Simulation summary

compound; symmetry; case; functional; remark; result
gas-phase abstraction pathway from Nb(CH3O)5 + Cl to Nb(CH3O)4(HCHO) + HCl; -; -; PW6B95-D3(BJ)//ωB97X-D3(BJ); the same calculation in ωB97M-V missed its lab check on transition metals' reaction enthalpies; ΔH_rxn at 298 K -50.4 kJ/mol
(2×2)-O/Ru(0001) (0.25 ML, hcp hollow); -; "Cl atom (in Cl4W; bonded to W, and to 2 Ru of the surface; Cl-W 2.75 Å, Cl-surface Ru 2.52 Å) of reacted WCl6 (split into Cl4W (on O and Ru) and 2 × Cl (on Ru)), areal coverage of 0.99 per square nanometer"; RPBE ΔSCF on r2SCAN+rVV10 geometries; "its lab check passed, but had no case like this; other products may be lower"; Cl 2p3/2 BE (vs. EF, one-point calibration to experiment) 198.50 eV
gaseous PtMe2(PMe3)⁻; -; doublet, anion of: dimethyl(trimethylphosphine)platinum; ωB97X-D3(BJ); -; "maximum Hirshfeld spin on an individual methyl ligand 0.20; Hirshfeld spin population of coordinated trimethylphosphine 0.15"
HfC; Fm-3m, No. 225; vacancy-mediated migration of Co, occupying the Hf lattice site, associated with a missing Hf atom; PBEsol on r2SCAN geometries; "not checked against measurements; a lower path may be missing; activation energies built on it missed their lab check"; "barrier to long-range 3D migration 4.05 eV; highest saddle-point energy for solute jumps, relative to the most stable solute–vacancy pair 3.33 eV"
MoSi2; I4/mmm, No. 139; vacancy-mediated migration of Bi, occupying the Si lattice site, associated with a missing Si atom; r²SCAN; -; "net Bader charge of the Bi atom in the transition state 0.01 e; transition-state bismuth magnetic moment 0 μ_B; relaxation volume ΔV_rel at the transition state 12.5 Å³; minimum Bi-Mo distance at the transition state 2.67 Å; minimum Bi-Si distance at the transition state 2.71 Å"
amorphous ternary oxide containing indium and gallium in a mole ratio of 2 to 1; -; "In atom (bonded to 6 O; 2.67 Å from the defect) at an O vacancy holding one H (charge +1; as H on metal; the missing O was bonded to 2 In and 1 Ga; nearest metals Ga at 1.9 Å, In at 2.1 Å, In at 2.7 Å, In at 3.3 Å and In at 3.5 Å)"; r²SCAN; "not checked against measurements; a learned potential made the glass; without the cell's charged background, about 0.2 eV higher per unit of positive charge; with the core hole its sign may differ"; "initial-state In 1s binding energy relative to the average for indium in the defect-free film 0.56 eV; In 1s binding energy shift in the initial-state approximation, relative to the same atom without the defect 0.61 eV"
intermediate, Si-O cleavage in Si(OSiH3)(OH)2-OH by H2O with H3PO4 assistance (aq), cluster model of SiO2; -; "3 further explicit waters, etchant at 1 mol/L, associative path; at this point: adduct"; B3LYP-D4/C-PCM; -; Si–O distance to the leaving group 1.893 Å
cristobalite-like GeSe2; I-42d, No. 122; interstitial Fe; r2SCAN+rVV10; this charge state isn't settled; "iron Bader net charge at a total defect charge of +2 0.98 e; iron Bader net charge at a total defect charge of +1 0.74 e; iron Bader net charge at a total defect charge of -1 0.71 e; iron Bader net charge at a total defect charge of -2 0.83 e; iron Bader net charge at a total defect charge of -4 0.80 e"
monoclinic Ga2O3; -; complex formed by a N-on-O substitution and interstitial Li, charge +1, spin 1/2, on the O site with 3 Ga at a mean 1.87 Å, about C1 symmetry, nucleus: N with 3 Ga at 1.89 to 1.95 Å, part of the defect and with the most spin; r2SCAN on HSE06 geometries; -; "¹⁴N NQCC 4.03 MHz; net unpaired spin inside the atomic Voronoi polyhedron 0.873 electrons"
aqueous cleavage of the Si-O bond of Si(CH3)2-O in the ring Si(CH3)2O(SiH2O)2 (a cluster model of a low-k organosilicate) by HF with H3O⁺; -; 1 M pre-complexed etchant, +3 explicit H2O, direct reaction, no adduct formed; LC-ωPBE-D3(BJ)/SMD//B3LYP-D4; this method missed its lab check; "Gibbs free energy of activation ΔG‡ at 25 °C for the greatest climb from the reactants or any previously reached minimum 87.6 kJ/mol; decadic logarithm of the Eyring–Polanyi rate per bond in s⁻¹ at 25 °C with the pre-formed etchant complex at 1 mol dm⁻³ -2.6"
Si0.5Ge0.5(100), with OH on each dimer's Si and H on its Ge, on alternate sides of the row; -; etch step (*Ge)2(*GeH)Si(OH) + HF(g) + HF(g) → (*Ge)(*GeH)SiF(OH) + *GeH + HF(g) (HF breaking the Si-Ge back bond, with a second HF as the proton's relay), at the Si that starts bonded to O at 1.66, Ge at 2.39, Ge at 2.39 and Ge at 2.46 Å, whose 2.39 Å bond breaks, 1.22 nm² cell; r2SCAN+rVV10; "its k-points omit Γ, so the gap may be too wide; one random arrangement of the alloy"; "calculated band gap of the thin slab before the reaction step, including surface states 1.49 eV; calculated electronic gap of the thin product slab (surface states included, no gas-phase products present) 1.62 eV"
InGaZnO4 (amorphous, low density, 4.75 g/cm³); -; "In atom (neighbours O at 2.06, 2.16 and 2.18 Å; H at 1.97 Å; nearest metal Zn at 2.80 Å; 1.59 Å from the defect) with the most spin in its sphere at an O vacancy holding one H (charge 0; as H on metal; the missing O was bonded to 2 In and 1 Zn; nearest metals In at 1.6 Å, Zn at 2.4 Å, In at 2.4 Å, Ga at 3.0 Å and In at 3.7 Å)"; LAK on r2SCAN geometries; "a learned potential made the glass; it may ionize in a larger cell; this form is never the stable one in HSE06"; "s contribution to the local spin moment in the PAW sphere 0.090 electrons; p-orbital spin population in the atom's PAW sphere 0.067 electrons; d-orbital spin population in the atom's PAW sphere 0.008 electrons"
dissociation of adsorbed cyclo[C(O)CCHCHCHCH] into cyclo[CCCHCHCHCH]* and O* on Ir(100); -; -; harmonic transition-state theory on RPBE//rev-vdW-DF2; -; "log10 k_fwd (s⁻¹) at 200 °C 3.9; log10 k_fwd (s⁻¹) at 300 °C 5.7; log10 k_fwd (s⁻¹) at 400 °C 7.0; log₁₀(k_−1/s⁻¹), reverse step, per site with θ = 1 for each reacting adsorbate, T = 300 °C 0.0"
SiO2 on Si0.75Ge0.25(001) pseudomorphic to Si; -; "Ge atom (bonded to 3 Si at 2.40 to 2.55 Å; 2.0 Å from the defect's centre; 7.3 Å into the Si0.75Ge0.25 from the interface) at a Ge vacancy (charge 0; 6.3 Å into the Si0.75Ge0.25 from the interface) in a stack"; HSE06 ΔSCF; "atoms' shifts narrowly missed their lab check; one small model of the interface; the alloy is an ordered stand-in; not converged with the cell's size"; Ge 2p BE shift (reference: mean line position inside defect-free Si0.75Ge0.25) -0.19 eV
gaseous NbEtF4; -; name: ethyltetrafluoroniobium; CCSD(T)//ωB97X-D3(BJ); not checked against measurements; "VIE 10.83 eV; IE_ad 9.41 eV; EA (vertical) 0.94 eV; adiabatic electron affinity 1.66 eV; anion vertical detachment energy 2.15 eV"
Pmc2₁ MgZnO2 with an Al-for-Zn substitution level of 3.12% (6.6×10²⁰ cm⁻³); -; ordered alloy, periodic dopants in charge state q = 0, undoped lattice parameters from r2SCAN, w/o SOC; LAK on r2SCAN geometries; not checked against measurements; ratio of free-electron concentration to dopant concentration 1